tetradymite-type Bi2TeSe2, V_{Bi}, in the growth that favours it most
functional: r2SCAN+rVV10 with HSE06 band edges
remark: further charges may be stable
energy of defect formation with the Fermi level at the gap centre: 0.75 eV

BiPO4 in P2_1/m, #11, (101) face, O termination above O and BiP, from the bulk band edges
functional: HSE
CBM depth below vacuum: 2.95 eV

Mg4ZrN4 in P-1, #2, V_{N}, site 2i at 0.02 0.32 0.88
functional: DD-RSH-CAM
remark: further charges may be stable
(3+/2+) thermodynamic transition level above the valence band edge: 1.49 eV
(3+/2+) thermodynamic transition level below the conduction band edge: 1.37 eV
(2+/+) thermodynamic transition level above the valence band edge: 1.54 eV
(2+/+) thermodynamic transition level below the conduction band edge: 1.32 eV
(+/0) thermodynamic transition level above the valence band edge: 2.83 eV
(+/0) thermodynamic transition level below the conduction band edge: 0.03 eV

tetragonal SrTiO3, N_{O}, site 4a at 0 0 0.25
functional: r2SCAN with HSE06 band edges
remark: By its imaginary polar vibration the perfect crystal would distort at 0 K, and these numbers are for the undistorted form
ZPL position for electron capture by a center of charge 0: 1.99 eV
lattice relaxation energy for electron capture by the 0 charge state: 1.05 eV
average phonon energy for electron capture in charge state 0: 62 meV
S (Huang–Rhys, lower bound) for e⁻ capture at q = 0: 17.0
classical activation energy for non-radiative electron capture by a centre of charge 0: 0.21 eV
emission maximum assuming radiative electron capture by a center of charge 0: 0.94 eV

Ba2HfS4 in I4/mmm, neutral Hf vacancy, Hf-rich
functional: r2SCAN+rVV10
total magnetic moment change ΔM: 0.0 μ_B

La15GdO24 in C2, #5, (001) face, LaO2 termination above O, from the bulk band edges
functional: HSE
CBM depth below vacuum: 0.15 eV

C6H6NNaO3S in P2_1/c, #14, small electron polaron
functional: r2SCAN+rVV10
polaron self-trapping energy: 0.38 eV
depth of the level below the bottom of the conduction band: 1.05 eV
strain energy of the distorted lattice: 0.67 eV
activation energy for hopping: 0.18 eV

pseudowollastonite-type BaGeO3, O_{i}
functional: r2SCAN with HSE06 band edges
ZPL position for electron capture by a center of charge +1: 4.13 eV
lattice relaxation energy for electron capture by the +1 charge state: 1.29 eV
average phonon energy for electron capture in charge state +1: 77 meV
S (Huang–Rhys, lower bound) for e⁻ capture at q = +1: 16.7
classical activation energy for non-radiative electron capture by a centre of charge +1: 1.56 eV
emission maximum assuming radiative electron capture by a center of charge +1: 2.84 eV

Gd2Ti1.5Ru0.5O7 in Fd-3m, #227, random-alloy phase
functional: r²SCAN
ΔH_mix: 9.5 meV/atom
regular solution parameter Ω: 0.278 eV per shared site
ρ: 6.88 g cm⁻³
deviation from Vegard's law, (V − V_Vegard)/V_Vegard: 0.1 %

Rb2In2(Te4O10)(TeO3)2 in P-1, #2, Sn_{In}, site 1a at 0 0 0
functional: r2SCAN with HSE06 band edges
number of unpaired electrons (q = +1): 0.00
number of unpaired electrons (q = 0): 1
number of unpaired electrons (q = -1): 0.00

Ag3VSe3S in R3m, #160, Vac_{V}, in the growth that favours it most
functional: r2SCAN+rVV10 with HSE06 band edges
formation energy E_f of the defect with charge +1 for a Fermi level at the top of the valence band: 1.57 eV
formation energy E_f of the defect with charge 0 for a Fermi level at the top of the valence band: 2.17 eV
formation energy E_f of the defect with charge -1 for a Fermi level at the top of the valence band: 2.46 eV
formation energy E_f of the defect with charge -2 for a Fermi level at the top of the valence band: 3.52 eV
formation energy E_f of the defect with charge -4 for a Fermi level at the top of the valence band: 5.75 eV
formation energy E_f of the defect with charge -5 for a Fermi level at the top of the valence band: 7.45 eV

Sc2FeSi2 in C2/m, #12, (20-1) face, Sc termination above ScSi
functional: r²SCAN
surface energy γ: 1.28 J/m²

Ba2ZnSbP in P2_1/m, #11, (001) face, Ba termination above Sb
functional: r2SCAN+rVV10
surface relaxation Δz of the outer Ba atoms (relative to the slab center, outward positive): -0.16 Å

Ni3Cu in Pm-3m, #221, (110) face, a half layer of Ni termination above NiCu
functional: r²SCAN
site-projected magnetic moment of the outermost Ni atoms: 0.82 μ_B

Y6Co2Zn in Immm, #71, (011) face, a half layer of Zn termination above Y
functional: r²SCAN
surface relaxation Δz of the outer Zn atoms (relative to the slab center, outward positive): -0.59 Å

stannite Cu2HgSiTe4, (110) face, a half layer of Cu termination above Te, from the bulk band edges
functional: HSE
CBM depth below vacuum: 4.52 eV

CaIn2S4 in Cccm, #66, V_{In}
functional: HSE
(3+/2+) thermodynamic transition level above the valence band edge: 0.42 eV
(3+/2+) thermodynamic transition level below the conduction band edge: 2.69 eV
(2+/+) thermodynamic transition level above the valence band edge: 0.83 eV
(2+/+) thermodynamic transition level below the conduction band edge: 2.28 eV
(+/-) thermodynamic transition level above the valence band edge: 1.57 eV
(+/-) thermodynamic transition level below the conduction band edge: 1.54 eV

Ge4TeSe3 in R3m, #160, self-trapped hole (STH)
functional: r2SCAN+rVV10
remark: no self-trapped carrier was found
polaron self-trapping energy: 0.00 eV

B2 ScRu in Pm-3m, (100) surface, ending in Sc over Ru
functional: r²SCAN
workfunction: 2.97 eV

Cu2MgO4 in I41/a, interstitial Cu, in equilibrium with the phases into which the crystal would decompose
functional: r2SCAN with HSE06 band edges
remark: further charges may be stable
energy of defect formation with the Fermi level at the gap centre: 2.19 eV

chalcopyrite CuGaSe2, V_{Ga}
functional: r2SCAN with HSE06 band edges
remark: further charges may be stable
number of unpaired electrons (q = 0): 1
number of unpaired electrons (q = -1): 2
number of unpaired electrons (q = -2): 1
number of unpaired electrons (q = -3): 0.00

AgMg2GaS4 in I-42m, #121, F_{S}, in the growth that favours it most
functional: r2SCAN with HSE06 band edges
energy of defect formation with the Fermi level at the gap centre: 1.70 eV

2H-WSe2, Fe_{i}
functional: r2SCAN+rVV10 with HSE06 band edges
(+/0) thermodynamic transition level above the valence band edge: 1.00 eV
(+/0) thermodynamic transition level below the conduction band edge: 0.50 eV
(0/-) thermodynamic transition level above the valence band edge: 1.35 eV
(0/-) thermodynamic transition level below the conduction band edge: 0.15 eV

CaZrO3 in R-3, #148, (10-14) face, O termination above 2 O
functional: r²SCAN
height of occupied surface states above the valence-band maximum (VBM): 0.49 eV
unoccupied surface-state depth (E_c − E_ss): 0.30 eV
isotropic surface stress f (tensile positive): 1.1 N/m